Computed values

Cu3AsSeS3 in Aem2 by DFT-r2SCAN → ΔHf -0.27 eV atom⁻¹
Nb3V2Te4 in Cm by DFT-HSE06 → D(E) averaged from about 0.2 eV below to about 0.2 eV above EF 0.477 states/eV per atom
orthorhombic CdMg2S2Te in #36, +1.5% (001) biaxial strain by DFT-HSE06 → cell length a 12.97 Å, b-axis lattice constant 7.395 Å, c 6.747 Å, mass density 3.620 g/cm^3, mean NN distance 2.546 Å, shortest center-to-vertex distance in the Te coordination polyhedron 2.808 Å
orthorhombic Br8CdCu4Hg in #38 by GFN1-xTB (tight binding) → θD^el 129.5 K